DFT results

zero-dimensional perovskite PbCs4Br6
functional: r²SCAN
remark: the highest of several in any direction
zone-center LO phonon frequency: 126 1/cm

FeCuS2 in I-42d
functional: PBEsol+U, on the crystal relaxed again in that, with a U of 3.5 eV on Fe
remark: the highest of several in any direction
zone-center LO phonon frequency: 372 1/cm

tetragonal KHF2
functional: r²SCANh
remark: the highest of several in any direction
zone-center LO phonon frequency: 1694 1/cm

spinel Cr2ZnS4 in Fd-3m
functional: PBE0
remark: the highest of several
zone-center LO phonon frequency: 408 1/cm

scheelite-type MoSrO4 in I41/a
functional: BLYP
remark: the highest of several in any direction
zone-center LO phonon frequency: 867 1/cm

MgAl2O4 spinel in Fd-3m
functional: HSE06+D3
remark: the highest of several
zone-center LO phonon frequency: 879 1/cm

ZrS3 in P21/m
functional: GGA-PBEsol
remark: the highest of several in any direction
zone-center LO phonon frequency: 515 1/cm

tetragonal BiOCl
functional: r²SCAN+rVV10
remark: the highest of several in any direction
zone-center LO phonon frequency: 542 1/cm